| Formula | Symmetry | Case | Functional | Remark | Result |
|---|---|---|---|---|---|
| Cs2 Mg1 Sn1 Te4 | I-42m | - | HSE | - | calculated band-gap energy 2.0 eV |
| TaMoS4 | P1 | neutral Ta vacancy, 36-atom cell, from the pure elements | r²SCAN | doubtful: it includes the strain energy of another functional's geometry | defect formation enthalpy ΔH$_{f}$ 7.2 eV |